First-principles data

- [TiF4(H2O)2]⁻ dissolved in water, octahedral, S = 1/2: ωB97M-V/SMD//B3LYP-D4 with no outer waters lowest Wiberg index of any titanium–fluorine bond 0.53, greatest Wiberg index W(Ti–F) 0.59, Ti–O(H2O) WBI 0.21